First-principles data

1. AlCoRuSi (Pmmm): r2SCAN magnetic moment per atom 0.00 μB/atom
2. K18Ni10Sn11O40 (P1): r2SCAN+U (remark: the magnetic order is undecided) magnetic moment per atom 0.00 μB/atom
3. Al2AuCTa3 (Fd-3m): r2SCAN magnetic moment per atom 0.00 μB/atom
4. AlGa2Zr (P4/mmm): r2SCAN magnetic moment per atom 0.00 μB/atom
5. Cd3Cl4F2H12I6O3 (Cm): r2SCAN+rVV10 magnetic moment per atom 0.00 μB/atom
6. Ca3N2 (tricalcium dinitride) (P-3m1): r2SCAN magnetic moment per atom 0.00 μB/atom
7. Ti2Nb3O7(PO4)3 (P2/c): r2SCAN magnetic moment per atom 0.00 μB/atom
8. Cr6FeMn5N12 (P4/mmm): r2SCAN magnetic moment per atom 0.00 μB/atom